Calculated properties

- H-atom loss on electron ionization of gaseous CHF2CHF (products: C2HF3⁺ + H + 2 e⁻), parent molecule: 1,2,2-trifluoroethyl radical: ωB97M-V//ωB97X-D3(BJ) (remark: not checked against measurements) thermochemical threshold energy at 0 K 11.64 eV
- the gas-phase ion-pair formation e⁻ + RuCp(allyl)(CO) → RuCp(allyl)⁻ + CO⁺ + e⁻: B2GP-PLYP-D3(BJ)//ωB97X-D3(BJ) (remark: not checked against measurements) thermochemical threshold energy at 0 K 15.69 eV
- gas-phase DEA channel Mn(OAc)2 + e⁻ → Mn(OAc) + OAc⁻: PBE0-D3(BJ)//ωB97X-D3(BJ) (remark: not checked against measurements) thermochemical threshold energy at 0 K 1.59 eV
- gas-phase dissociative ionization e⁻ + NMe2Pr → nPr + NMe2⁺ + 2 e⁻, parent molecule: N,N-dimethylpropylamine: PBE0-D3(BJ)//ωB97X-D3(BJ) (remark: a ground state's spin is unsure; the ion is taken intact, though it has a lower isomer) thermochemical threshold energy at 0 K 11.80 eV
- gas-phase dissociative ionization e⁻ + AsH2(OiPr) → AsH2 + OiPr⁺ (rearranged) + 2 e⁻: B2GP-PLYP-D3(BJ)//ωB97X-D3(BJ) (remark: not checked against measurements) thermochemical threshold energy at 0 K 8.49 eV
- the gas-phase dissociative ionization e⁻ + Mn(O2CH) → Mn⁺ + O2CH + 2 e⁻: CCSD(T)//ωB97X-D3(BJ) (remark: not checked against measurements) thermochemical threshold energy at 0 K 11.35 eV
- gas-phase negative-ion formation process VO + e⁻ → O⁻ + V: r2SCAN-D4//ωB97X-D3(BJ) (remark: not checked against measurements; a ground state's spin is unsure) thermochemical threshold energy at 0 K 5.64 eV
- gas-phase dissociative ionization e⁻ + GeH2Et2 → GeH2Et⁺ + C2H5 + 2 e⁻: CCSD(T)//ωB97X-D3(BJ) (remark: not checked against measurements) thermochemical threshold energy at 0 K 10.45 eV
- dissociative electron capture by gaseous RhCl(CO) to give Rh(CO)⁻ and atomic chlorine: r2SCAN-D4//ωB97X-D3(BJ) (remark: not checked against measurements; a ground state's spin is unsure) thermochemical threshold energy at 0 K 2.12 eV
- the gas-phase ion-pair formation e⁻ + TeMe2 → TeMe⁻ + CH3⁺ + e⁻: r2SCAN-D4//ωB97X-D3(BJ) (remark: not checked against measurements) thermochemical threshold energy at 0 K 10.56 eV
- gas-phase ion-pair formation e⁻ + EtCOMe → CH3CH2C(O)CH2⁺ (rearranged) + H⁻ + e⁻, parent molecule: 2-butanone: ωB97M-V//ωB97X-D3(BJ) (remark: not checked against measurements) thermochemical threshold energy at 0 K 9.92 eV
- dissociative electron capture by gaseous SO2F to give SOF⁻ and atomic oxygen: r2SCAN-D4//ωB97X-D3(BJ) (remark: not checked against measurements) thermochemical threshold energy at 0 K 2.74 eV
- gas-phase dissociative ionization e⁻ + AsH(tBu) → AsH⁺ + tBu + 2 e⁻: CCSD(T)//ωB97X-D3(BJ) (remark: not checked against measurements) thermochemical threshold energy at 0 K 11.76 eV
- dissociative electron attachment to gas-phase Mg(OH) giving OH⁻ and Mg: ωB97M-V//ωB97X-D3(BJ) (remark: not checked against measurements) thermochemical threshold energy at 0 K 1.14 eV
- the gas-phase dissociative ionization e⁻ + BH(NH3) → B(NH3)⁺ + H + 2 e⁻: B2GP-PLYP-D3(BJ)//ωB97X-D3(BJ) (remark: not checked against measurements; a ground state's spin is unsure) thermochemical threshold energy at 0 K 9.46 eV
- gas-phase ion-pair formation e⁻ + SiF2(NMe2) → SiF2⁻ + NMe2⁺ + e⁻: ωB97M-V//ωB97X-D3(BJ) (remark: not checked against measurements; a ground state's spin is unsure; the ion is taken intact, though it has a lower isomer) thermochemical threshold energy at 0 K 10.48 eV